With PBE, we obtain for the (112̄0) face of ordered In₀.₅Ga₀.₅As₀.₅Sb₀.₅ [P3m1, trigonal] (6.6 Å thin film) an IP of 5.0 eV.